Si2H6 adsorbed on Si-terminated TaSi2(10-12) precovered with 15.7 F per nm², surface cell area 1.53 nm²
functional: r²SCAN+rVV10//rev-vdW-DF2
remark: the same calculation in rev-vdW-DF2 missed its lab check on clean surfaces; the surface itself rearranges; the layer rearranges into a lower form than its reference; it may split as it lands; an adsorbate has partly split; the layer has a lower arrangement that the search missed; the search may have missed a lower arrangement of the layer; may include a further rebuilding of the surface; it binds differently on the clean surface
coverage-induced change in adsorption energy from the clean surface (positive if weaker): 1.10 eV

gaseous MoOCl(NMe2), name: chloro(dimethylamido)oxomolybdenum
functional: G0W0@ωB97X-D3(BJ)//ωB97X-D3(BJ)
remark: not checked against measurements; a ground state's spin is unsure
electron binding energy of occupied level 25, numbered downward from the highest with degenerate levels taken together: 28.2 eV